Calculations on O interstitial in amorphous InGaZnO4 (at a site where it rests at charge 0 as a peroxide ion, with O bonded to Ga at 1.91 Å, Ga at 2.08 Å, and O bonded to Zn at 2.00 Å, In at 2.17 Å) with DD-PBE0 (remark: a learned potential made the glass; not checked against measurements, and a related check on crystals missed; a single hole may be bound too weakly; one site in one model; a lower form of another sort isn't counted) yield a transition level below conduction band (0/-1) of 0.89 eV and a transition level above valence band (0/-1) of 2.46 eV.